Simulation summary

MoCu (space group P4/mmm)
functional: optB86b-vdW
near-Fermi-level density of states (DOS, window half-width ≈ 0.2 eV): 0.694 states/eV per atom
⟨v_F⟩: 5.647 10⁵ m/s

Pd₆SnSb₂ (space group P6̄2m), (101̄0)-oriented surface, slab thickness = 12.9 Å
functional: GGA-PBEsol
near-Fermi-level density of states (DOS, window half-width ≈ 0.2 eV): 0.376 states/eV per atom

CuIn₃ (space group P2₁/m), (110)-oriented surface, slab thickness = 7.1 Å
functional: optPBE-vdW
remark: doubtful
near-Fermi-level density of states (DOS, window half-width ≈ 0.2 eV): 0.402 states/eV per atom

MoRuNi (space group P21/m), (010) surface, 6.3 Å film
functional: HSE06
work function φ: 4.8 eV

zirconium disulfide (ZrS₂), (001)-cut slab, ~13 Å thick
functional: HISS+SOC
calculated minimum vertical band gap: 1.616 eV

WPt₂ (space group Immm), antimony at the tungsten position, 1/9 substitution
functional: r²SCAN+SOC
near-Fermi-level density of states (DOS, window half-width ≈ 0.4 eV): 0.495 states/eV per atom

TiTaNbRu₃ (space group P4mm), neutral niobium-on-tantalum antisite, supercell of 24 atoms
functional: vdW-DF-cx
near-Fermi-level density of states (DOS, window half-width ≈ 0.4 eV): 0.786 states/eV per atom

Au₆AgIn₂, (100)-cut slab, ~9 Å thick
functional: HSE06
calculated E_g: 0.0 eV